DFT results

formula & space group & theory & remark & lattice constant c [angstrom] & mean distance d_avg of the 6 nearest atoms from the Fe site [angstrom] \\
\hline
rhombohedral CdFeC2O6 & R-3 & DFT-PBEsol & doubtful & 15.59 & 2.111 \\